Calculated properties

With r2SCAN, we obtain for orthorhombic Rb3TaSe2Po2 (Fmm2) an electron effective mass of 0.95 m_e.
With SevenNet-l3i5 (machine-learned potential), we obtain for the (10-10) surface of Hf6GaBi2 (P-62m) (19.7 Å film) a surface energy of 0.80 J/m2.
With PBEsol, we obtain for tetragonal Hf8FeCoZn2 (I4/mmm) an energy of mixing from Hf4FeZn and Hf4CoZn in the P4/mmm structure of 0.511 meV/atom, a Poisson's ratio (Hill average) of 0.302, a longitudinal speed of sound in a polycrystal of 4.045 km/s, a transverse speed of sound in a polycrystal of 2.154 km/s and an elastic Debye temperature of 273.3 K.
With r²SCAN+D3(BJ), we obtain for selenium-site arsenic (site 1 of 5) in monoclinic Nb2Mo2S3Se5 (Cm) (1 in 15) a density of states within about 0.4 eV of the Fermi level of 0.428 states/eV per atom.
Calculations on silver-site zinc in tetragonal MgAg2SnS4 (P-42m) (1 in 8) with r2SCAN yield a computed widest gap near the Fermi level of 0.724 eV and a computed gap between filled and empty levels of 0.000 eV.
Calculations on yttrium-site potassium in AlB2-type YB2 (1 in 8) with r2SCAN yield a substitution energy of 5.30 eV.
With HSE06, we obtain for Ba2Pt2InPbGe4 (P4mm) a density of states within about 0.4 eV of the Fermi level of 0.290 states/eV per atom.
Calculations on the (110) surface of cubic Mn2FeGa (6.0 Å film) with PBEsol (remark: doubtful: the cells may be in different spin or electronic states, so their differences needn't come from the stated change) yield a largest spin moment on one atom of 3.205 μB.
With r²SCAN+rVV10, we obtain for a neutral S vacancy (site 5 of 6) in Hf3ZrS6Se2 (P3m1) (36-atom cell, from the pure elements) (remark: doubtful: it includes the strain energy of another functional's geometry) a formation energy of 4.67 eV.
With HISS, we obtain for a (11-20) film of MgScIr2Ga2 (about 9 Å thick, with Al for the outermost Ga) (remark: doubtful) a density of states within about 0.2 eV of the Fermi level of 0.291 states/eV per atom.
With LDA, we obtain for a neutral Sr-on-Cs antisite in Cs2SrMgBi2 (P-4m2) (24-atom cell, from the pure elements) (remark: doubtful: it includes the strain energy of another functional's geometry) a formation energy of 0.68 eV.
Calculations on Ga substituting for Ge in spinel GeCu2O4 (I41/amd) (1 in 4) with LDA+U (remark: doubtful) yield a net spin moment of the cell of 0.004 μB and a largest spin moment on one atom of 0.585 μB.
With r²SCAN+D3(BJ), we obtain for a sheet of tetragonal UNI (P4/nmm) (1 layer) a largest spin moment on one atom of 1.619 μB.
Calculations on TiNi4Au (F-43m) with r²SCAN-L yield a density of states within about 0.4 eV of the Fermi level of 0.762 states/eV per atom.
With PBEsol, we obtain for the (110) surface of cubic Cs2LuAgF6 (Fm-3m) (6.4 Å film) an electron affinity of 3.18 eV.
Calculations on the (010) surface of monoclinic Sr2Ga2Ge (C2/m) (8.4 Å film) with r2SCAN yield a mean distance to the nearest neighbour of 2.819 Å, a distance between the film's outermost nuclei of 7.023 Å and a shortest distance between two atoms of 2.480 Å.
Calculations on monoclinic Mg3Zn4Cd2Se9 (Cm) with r2SCAN yield a mean distance from Cd to its 4 nearest neighbours of 2.653 Å and a mean distance from Zn to its 4 nearest neighbours of 2.470 Å.
Calculations on a neutral vacancy on the magnesium sublattice in monoclinic Mg2InAl3O8 (C2/m) (28-atom cell) with CAM-B3LYP (remark: doubtful) yield a computed widest gap near the Fermi level of 4.390 eV.
Calculations on tetragonal MgCdSc3Ag (I4/mmm) with AM05 (remark: doubtful: it includes the strain energy of another functional's geometry) yield a formation energy of -0.21 eV/atom.
With PBEsol+DMFT, we obtain for a (100) film of VZnGa2 (about 9 Å thick, with Ti for the outermost V) a computed band gap of 0.00 eV.
Calculations on the (11-20) surface of rhombohedral CoNiCu2 (R-3m) (3.7 Å film) with HSE06 (remark: doubtful: the cells may be in different spin or electronic states, so their differences needn't come from the stated change) yield a magnetic moment of 0.74 μB/atom.
Calculations on tetragonal HfNi2Si2 (P4/nmm) with HISS yield a computed band gap of 0.00 eV.
With LDA, we obtain for a neutral titanium antisite on the hafnium site (site 2 of 4) in a sheet of Hf4TiSSe9 (30-atom cell) an electron affinity of 5.48 eV.
Calculations on the (11-20) surface of trigonal CoAl (P3m1) (4.0 Å film) with PBEsol yield a density of states within about 0.2 eV of the Fermi level of 1.081 states/eV per atom, a spin polarisation near the Fermi level of -51.82 % and a largest spin moment on one atom of 1.629 μB.
Calculations on a neutral palladium antisite on the germanium site in tetragonal SrPdMnGe2 (I-4m2) (25-atom cell) with r2SCAN yield a density of states within about 0.4 eV of the Fermi level of 0.442 states/eV per atom, a spin polarisation near the Fermi level of 10.26 %, a net spin moment of the cell of 18.51 μB and a largest spin moment on one atom of 4.047 μB.
With PET-OMat-S (machine-learned potential), we obtain for the (0001) surface of trigonal Co2Pt3Ni (P-3m1) (19.3 Å film) a surface energy of 1.20 J/m2.
With rVV10, we obtain for a sheet of monoclinic Bi2Sb4STe8 (Cm) (1 layer) a formation energy of -0.09 eV/atom.
Calculations on a neutral Si vacancy in Sc2Zn3Si (Fmmm) (36-atom cell) with PBEsol yield a density of states within about 0.4 eV of the Fermi level of 0.582 states/eV per atom.
With HSE06, we obtain for a neutral Sn interstitial in YInSnBr6 (P312) (27-atom cell) a largest shift of a host atom of 2.495 Å.
Calculations on a neutral interstitial hydrogen atom in tetragonal ordered Ge0.6Si0.4 (I4_1/amd) (30-atom cell, Si-rich) with rSCAN (remark: doubtful: it includes the strain energy of another functional's geometry) yield a formation energy of 1.67 eV.
Calculations on the (100) surface of orthorhombic In2Sn5 (Immm) (8.5 Å film) with r2SCAN yield a computed band gap of 0.00 eV.
With MS-PBEl, we obtain for the (0001) surface of hexagonal VAu3 (P6_3/mmc) (6.9 Å film) (remark: not the ground state) a density of states within about 0.2 eV of the Fermi level of 0.791 states/eV per atom, a spin polarisation near the Fermi level of 53.61 % and a largest spin moment on one atom of 2.583 μB.